an O vacancy with added N near the interface of monoclinic HfO2(001) on amorphous SiO2, 1.5 Å into the monoclinic HfO2 from interface 1; hybrid DFT (HSE06) (remark: one site in one model; the defect moves or rebonds away from this site; includes a wider rearrangement of the stack; this method missed its lab check); E(+5/+3) − E$_v$, m-HfO$_2$ 0.62 eV; E(+3/+2) − E$_v$, m-HfO$_2$ 1.16 eV